Within AM05, Co3Pt3PdZn (P4mm) is found to have a density of states within about 0.2 eV of the Fermi level of 1.043 states/eV per atom, a spin polarisation near the Fermi level of -64.54 % and a largest spin moment on one atom of 1.849 μB.
AuBiTe2 (P3m1) was studied in LAK, where its density of states within about 0.2 eV of the Fermi level equals 0.242 states/eV per atom and its mean Fermi velocity equals 4.575 10⁵ m/s.
ScCd2 (Fd-3m) (lattice parameters set to ScAl2 values) was studied in GGA-PBEsol, where its density of states within about 0.2 eV of the Fermi level equals 1.093 states/eV per atom.
La2ScFeO6 (P4/mmm) (lattice parameters set to La2ScAlO6 values) was studied in GGA-PBEsol, where its density of states within about 0.2 eV of the Fermi level equals 0.397 states/eV per atom.